At the RPBE//rev-vdW-DF2 level, cyclo[CCHCH(O)CHCHCH](ads) + O(ads) → cyclo[CCCH(O)CHCHCH](ads) + OH(ads) on Mo(110) shows an activation energy relative to the separately adsorbed reactants of 1.96 eV. According to rev-vdW-DF2, the reaction Al(CH3CH(CH2)CH3)3* + Ti(N(CH3)2)2Cl2* → Al(CH3CH(CH2)CH3)3Cl* + Ti(N(CH3)2)2Cl* on Al-terminated Al3Ti(110) (remark: this method missed its lab check) has an activation energy relative to the separately adsorbed reactants of 0.59 eV. At the rev-vdW-DF2 level, the reaction Rh(EtCp)* + O* → Rh* + cyclo[C(CH2CH3)(O)CHCHCHCH]* on Rh(111) (remark: this method missed its lab check; the saddle is only one stage's, and another may be higher; a much lower path may exist; DFT didn't follow the whole path) shows an activation energy relative to the separately adsorbed reactants of 1.81 eV. According to r²SCAN+rVV10//rev-vdW-DF2, the reaction WF* + H* → W* + HF* on W(110) (remark: the same calculation in rev-vdW-DF2 missed its lab check; probably too high; only an estimate, as no saddle converged) has an activation energy relative to the separately adsorbed reactants of 2.65 eV. According to RPBE//rev-vdW-DF2, the ALD surface step Si2H6* + F* → SiH3SiH2* + HF* on Ir(111) with 11.6 nm⁻² of preadsorbed F (1.03 nm² cell) (remark: a pose with a barely broken bond is lower; an adsorbate has partly split; an adsorbed state may be short-lived; it may split as it lands; only an estimate, as no saddle converged) has an activation energy relative to the separately adsorbed reactants of 0.52 eV. According to r²SCAN+rVV10//rev-vdW-DF2, the reaction Ru(tmm)* + O* → Ru* + CH2C(CH2)CH2O* on Ru(10-11) (tmm: trimethylenemethane) (remark: the same calculation in rev-vdW-DF2 missed its lab check; the saddle is only one stage's, and another may be higher; DFT didn't follow the whole path) has an activation energy relative to the separately adsorbed reactants of 2.42 eV. According to r²SCAN+rVV10//rev-vdW-DF2, H2(ads) + Br(ads) → HBr(ads) + H(ads) on Si-terminated Mo3Si(110) (remark: the same calculation in rev-vdW-DF2 missed its lab check) has an activation energy relative to the separately adsorbed reactants of 1.23 eV. According to optB88-vdW//rev-vdW-DF2, the step in which adsorbed CH2C(CH2)O and adsorbed O react to give adsorbed CH2C(CH)O and adsorbed OH on Cu(111) (remark: the same calculation in rev-vdW-DF2 missed its lab check) has an activation energy relative to the separately adsorbed reactants of 1.31 eV.